Calculated properties

HSE06 on r²SCAN geometries gives a Zn atom (bonded to 4 O; 2.85 Å from the defect) at two interstitial H from a split H2 (charge 0; as one H on metal and a hydroxyl; the metals nearest to either H are Zn at 1.6 Å, Zn at 2.4 Å, Zn at 2.5 Å, In at 2.6 Å and In at 2.7 Å) in In-Zn-O in the amorphous phase (In:Zn at. ratio 1:5) (remark: such values missed their lab check; a learned potential made the glass; includes a lasting rearrangement of the glass) a QCC C_Q for Zn-67 of 10.0 MHz.

r²SCAN with semicore states gives a Zn atom (bonded to 4 O at 1.93 to 2.04 Å) in a-In–Ga–Zn–O with cation ratio In:Ga:Zn = 2:1:2 (quenched structure 6, no defects) (remark: such values missed their lab check; a learned potential made the glass) a QCC C_Q for Zn-67 of 21.5 MHz.

LAK on r²SCAN geometries gives a Zn atom (bonded to 4 O; 3.82 Å from the defect) at an O vacancy (charge 0; the missing O was bonded to 2 In, 1 Ga and 1 Zn; nearest metals In at 1.7 Å, Zn at 1.9 Å, Ga at 2.1 Å, In at 2.7 Å and Zn at 3.7 Å) in amorphous In-Ga-Zn oxide (In:Ga:Zn = 2:1:3) (remark: such values missed their lab check; a learned potential made the glass) a QCC C_Q for Zn-67 of -22.0 MHz.

LAK on r²SCAN geometries predicts that a Zn atom (neighbours O at 1.92, 1.92 and 2.06 Å; H at 1.72 Å; nearest metal In at 2.80 Å; 1.72 Å from the defect) at an O vacancy with one H 2.2 Å away (charge -1; as H on metal; the missing O was bonded to 2 In and 1 Ga; the metals nearest to the vacant site are In at 1.4 Å, In at 1.9 Å, Ga at 2.9 Å, Zn at 3.0 Å and Ga at 3.1 Å) in amorphous InGaZnO4 of low density (5.53 g/cm³) (remark: such values missed their lab check; a learned potential made the glass; it may ionize in a larger cell; metals trap two of the electrons, and in HSE06 such forms are almost never as stable as charge +1) has a QCC C_Q for Zn-67 of -27.8 MHz and a quadrupole asymmetry parameter η of 0.62.

LAK on r²SCAN geometries predicts that a Zn atom (bonded to 4 O at 1.94 to 2.06 Å) (the lower in coupling of 2 such) in Ga-Zn-O in the amorphous phase (Ga:Zn at. ratio 1:5) (quenched structure 4, no defects) (remark: such values missed their lab check; a learned potential made the glass; the sign means little, as η is near 1) has a QCC C_Q for Zn-67 of -17.3 MHz.

HSE06 on r²SCAN geometries gives a Zn atom (with a share of the trapped electrons; neighbours O at 1.93, 2.06 and 2.09 Å; nearest metal Ga at 2.47 Å; 1.67 Å from the defect) at an O vacancy holding one H (charge -1; as H on metal; the missing O was bonded to 1 Ga and 3 Zn; nearest metals Zn at 1.7 Å, Ga at 1.8 Å, Zn at 2.1 Å, Zn at 2.1 Å and Ga at 3.4 Å) in a-In–Ga–Zn–O with cation ratio In:Ga:Zn = 1:3:6 (remark: such values missed their lab check; a learned potential made the glass; it may ionize in a larger cell; metals trap two of the electrons, and in HSE06 such forms are almost never as stable as charge +1) a QCC C_Q for Zn-67 of 15.7 MHz and a quadrupole asymmetry parameter η of 0.19.

DFT (r2SCAN) predicts that a Zn atom (bonded to 4 O; 3.10 Å from the defect) at interstitial H (charge -1; as H on metal; nearest metals Zn at 1.6 Å, In at 1.9 Å, Zn at 2.7 Å, Zn at 3.0 Å and Zn at 3.1 Å) in In-Zn-O in the amorphous phase (In:Zn at. ratio 1:3) (remark: such values missed their lab check; a learned potential made the glass; usually not the lowest form at this charge; the sign means little, as η is near 1) has a QCC C_Q for Zn-67 of -11.5 MHz and a quadrupole asymmetry parameter η of 0.91.

HSE06 on r²SCAN geometries gives a Zn atom (bonded to 5 O; to 6 O without the defect; 2.36 Å from the defect) at an O vacancy holding one H (charge +1; as H on metal; the missing O was bonded to 4 Zn; nearest metals Zn at 1.8 Å, Zn at 1.8 Å, Zn at 2.0 Å, Zn at 2.4 Å and Zn at 3.1 Å) in In-Zn-O in the amorphous phase (In:Zn at. ratio 1:2) (remark: such values missed their lab check; a learned potential made the glass) a QCC C_Q for Zn-67 of -24.6 MHz.

r²SCAN with semicore states gives a Zn atom (bonded to 4 O at 1.88 to 2.12 Å) in amorphous In-Ga-Zn oxide (In:Ga:Zn = 3:2:1) (defect-free, quenched sample 6) (remark: such values missed their lab check; a learned potential made the glass) a QCC C_Q for Zn-67 of 30.6 MHz.

DFT (r2SCAN) gives a Zn atom (bonded to 4 O; 3.59 Å from the defect) at an O vacancy holding one H (charge +1; as H on metal; the missing O was bonded to 2 Ga and 1 Zn; nearest metals Ga at 1.8 Å, Zn at 2.0 Å, Ga at 3.1 Å, Ga at 3.5 Å and Zn at 3.6 Å) in Ga-Zn-O in the amorphous phase (Ga:Zn at. ratio 1:1) (remark: such values missed their lab check; a learned potential made the glass) a QCC C_Q for Zn-67 of 22.4 MHz and a quadrupole asymmetry parameter η of 0.69.

HSE06 on r²SCAN geometries gives a Zn atom (bonded to 4 O; to 5 O without the defect; 2.14 Å from the defect) at an O vacancy (charge 0; the missing O was bonded to 3 In and 1 Zn; nearest metals In at 1.8 Å, Zn at 2.1 Å, In at 2.3 Å, In at 2.3 Å and Ga at 3.3 Å) in a-In–Ga–Zn–O with cation ratio In:Ga:Zn = 2:1:1 (remark: such values missed their lab check; a learned potential made the glass) a QCC C_Q for Zn-67 of 42.3 MHz.

HSE06 on r²SCAN geometries predicts that a Zn atom (bonded to 4 O; to 5 O without the defect; 3.30 Å from the defect) at interstitial H (charge -1; as H on metal; nearest metals In at 1.9 Å, In at 2.0 Å, In at 2.2 Å, In at 3.0 Å and Zn at 3.3 Å) in In-Zn-O in the amorphous phase (In:Zn at. ratio 2:1) (remark: such values missed their lab check; a learned potential made the glass; usually not the lowest form at this charge; includes a lasting rearrangement of the glass) has a QCC C_Q for Zn-67 of 18.4 MHz.

HSE06 on r²SCAN geometries predicts that a Zn atom (bonded to 4 O; 2.92 Å from the defect) at two interstitial H from a split H2 (charge 0; as one H on metal and a hydroxyl; the metals nearest to either H are Zn at 1.6 Å, Zn at 2.5 Å, In at 2.6 Å, In at 2.6 Å and In at 2.8 Å) in a-In–Ga–Zn–O with cation ratio In:Ga:Zn = 1:1:2 (remark: such values missed their lab check; a learned potential made the glass) has a QCC C_Q for Zn-67 of -26.0 MHz.

DFT (r2SCAN) gives a Zn atom (bonded to 4 O; 3.07 Å from the defect) at interstitial H (charge +1; as a hydroxyl; nearest metals Ga at 2.3 Å, Ga at 2.5 Å, Zn at 2.6 Å, Ga at 2.6 Å and Zn at 3.1 Å) in Ga-Zn-O in the amorphous phase (Ga:Zn at. ratio 5:1) (remark: such values missed their lab check; a learned potential made the glass) a QCC C_Q for Zn-67 of -11.6 MHz and a quadrupole asymmetry parameter η of 0.69.

DFT (r2SCAN) predicts that a Zn atom (bonded to 4 O; to 3 O without the defect; 2.91 Å from the defect) at an O vacancy holding two H (charge 0; as two H on metals; the missing O was bonded to 2 Ga and 1 Zn; nearest metals Ga at 2.0 Å, Zn at 2.0 Å, Ga at 2.3 Å, Ga at 3.2 Å and Ga at 3.2 Å) in Ga-Zn-O in the amorphous phase (Ga:Zn at. ratio 2:1) (remark: such values missed their lab check; a learned potential made the glass) has a QCC C_Q for Zn-67 of -8.9 MHz and a quadrupole asymmetry parameter η of 0.86.

r²SCAN with semicore states predicts that a Zn atom (bonded to 4 O at 1.94 to 2.14 Å) in amorphous Ga-Zn oxide (Ga:Zn = 1:2) (defect-free, quenched sample 4) (remark: such values missed their lab check; a learned potential made the glass) has a QCC C_Q for Zn-67 of -19.0 MHz.

HSE06 on r²SCAN geometries predicts that a Zn atom (bonded to 4 O; to 5 O without the defect; 2.38 Å from the defect) at an O vacancy (charge +2; the missing O was bonded to 1 In, 2 Ga and 1 Zn; nearest metals In at 2.0 Å, Ga at 2.3 Å, Zn at 2.4 Å, Ga at 2.4 Å and In at 2.7 Å) in a-In–Ga–Zn–O with cation ratio In:Ga:Zn = 1:3:2 (remark: such values missed their lab check; a learned potential made the glass; includes a lasting rearrangement of the glass) has a QCC C_Q for Zn-67 of 28.4 MHz.

DFT (r2SCAN) gives a Zn atom (bonded to 4 O; 3.78 Å from the defect) at an O vacancy with one H 2.5 Å away (charge -1; as H on metal; the missing O was bonded to 3 In and 1 Ga; the metals nearest to the vacant site are Ga at 1.6 Å, In at 2.1 Å, In at 2.2 Å, In at 2.4 Å and In at 3.6 Å) in a-In–Ga–Zn–O with cation ratio In:Ga:Zn = 10:1:1 (remark: such values missed their lab check; a learned potential made the glass; the structure isn't a minimum in HSE06; metals trap two of the electrons, and in HSE06 such forms are almost never as stable as charge +1) a QCC C_Q for Zn-67 of 27.1 MHz and a quadrupole asymmetry parameter η of 0.80.

HSE06 on r²SCAN geometries gives a Zn atom (bonded to 4 O; 3.75 Å from the defect) at an O vacancy (charge 0; the missing O was bonded to 1 In, 1 Ga and 1 Zn; nearest metals Ga at 1.5 Å, In at 1.8 Å, Zn at 2.5 Å, Ga at 3.3 Å and Ga at 3.5 Å) in a-In–Ga–Zn–O with cation ratio In:Ga:Zn = 1:4:1 (remark: such values missed their lab check; a learned potential made the glass) a QCC C_Q for Zn-67 of -18.2 MHz.

DFT (r2SCAN) predicts that a Zn atom (neighbours O at 1.93, 1.98, 2.00 and 2.40 Å; H at 1.69 Å; nearest metal Ga at 2.92 Å; 1.69 Å from the defect) at interstitial H (charge -1; as H on metal; nearest metals Zn at 1.7 Å, In at 1.8 Å, Ga at 2.8 Å, In at 3.3 Å and In at 3.4 Å) in a-In–Ga–Zn–O with cation ratio In:Ga:Zn = 4:1:1 (remark: such values missed their lab check; a learned potential made the glass; usually not the lowest form at this charge) has a QCC C_Q for Zn-67 of -21.5 MHz and a quadrupole asymmetry parameter η of 0.44.

HSE06 on r²SCAN geometries predicts that a Zn atom (bonded to 3 O; to 4 O without the defect; 2.48 Å from the defect) at an O vacancy (charge 0; the missing O was bonded to 3 In and 1 Zn; nearest metals In at 2.0 Å, In at 2.1 Å, Zn at 2.5 Å, In at 2.7 Å and Zn at 2.9 Å) in a-In–Ga–Zn–O with cation ratio In:Ga:Zn = 3:1:1 (remark: such values missed their lab check; a learned potential made the glass; it may ionize in a larger cell) has a QCC C_Q for Zn-67 of 42.6 MHz.

HSE06 on r²SCAN geometries predicts that a Zn atom (bonded to 3 O; to 4 O without the defect; 1.68 Å from the defect) at an O vacancy (charge 0; the missing O was bonded to 2 In and 2 Zn; nearest metals In at 1.7 Å, Zn at 1.7 Å, In at 2.4 Å, Zn at 2.7 Å and Zn at 3.1 Å) in a-In–Ga–Zn–O with cation ratio In:Ga:Zn = 5:1:6 (remark: such values missed their lab check; a learned potential made the glass) has a QCC C_Q for Zn-67 of 29.5 MHz.

DFT (r2SCAN) predicts that a Zn atom (bonded to 5 O; 3.86 Å from the defect) at an O vacancy holding one H (charge -1; as H on metal; the missing O was bonded to 1 In, 1 Ga and 2 Zn; nearest metals Ga at 1.7 Å, Zn at 1.9 Å, Zn at 1.9 Å, In at 2.6 Å and Ga at 3.2 Å) in a-In–Ga–Zn–O with cation ratio In:Ga:Zn = 4:2:3 (remark: such values missed their lab check; a learned potential made the glass; metals trap two of the electrons, and in HSE06 such forms are almost never as stable as charge +1; the sign means little, as η is near 1) has a QCC C_Q for Zn-67 of 8.1 MHz and a quadrupole asymmetry parameter η of 0.92.

DFT (r2SCAN) gives a Zn atom (bonded to 5 O; 2.13 Å from the defect) at an O vacancy holding one H (charge -1; as H on metal; the missing O was bonded to 2 In, 1 Ga and 1 Zn; nearest metals In at 2.1 Å, Zn at 2.1 Å, Ga at 2.3 Å, In at 2.9 Å and Ga at 3.4 Å) in a-In–Ga–Zn–O with cation ratio In:Ga:Zn = 2:3:1 (remark: such values missed their lab check; a learned potential made the glass; it may ionize in a larger cell; metals trap two of the electrons, and in HSE06 such forms are almost never as stable as charge +1) a QCC C_Q for Zn-67 of -15.1 MHz and a quadrupole asymmetry parameter η of 0.38.